crystal & space group & case & method & surface formation energy [J m-2] \\
\hline
Sr₂NiGe₃ (010) & Fmmm & no spin & DFT (r2SCAN) & 1.11 \\